r2SCAN+rVV10 with HSE06 band edges predicts that SiO2(101) [P41212] covered by AlPO4(0001) has a CBM of AlPO4 relative to SiO2 of -0.458 eV.
r2SCAN+rVV10 with HSE06 band edges gives F-43m ZnTe(110) on Pnma LaYO3(001) a CBM of ZnTe relative to LaYO3 of -2.34 eV.